1. triclinic RbCdIrI3BrCl2 in P1: HSE06 calculated bandgap energy 3.0 eV
2. tetragonal AsGaO2S in P4mm: LDA calculated bandgap energy 0.8 eV
3. tetragonal CuPt4 in I4/m: HSE06 calculated bandgap energy 0.0 eV
4. chi-WCo3, uniaxial [0001] strain of -3%, laterally clamped: LDA calculated bandgap energy 0.0 eV